rhombohedral Cu₄SrAs₂ [R3̄m], (101̄0)-oriented surface, film thickness 4.9 Å; DFT-PBE; density of states within about 0.2 eV of the Fermi energy: 0.600 states/eV per atom
trigonal ZnMg₂O₃ [P3̄m1], Cu-for-Mg substitution (CuMg) (site 3 of 3), 1 out of 16; DFT-r2SCAN; unit-cell edge length a: 2.990 Å; lattice constant c: 14.63 Å; average nearest-neighbor distance at the 6-coordinate dopant site: 2.122 Å; volumetric strain based on volume per atom: 0.029 %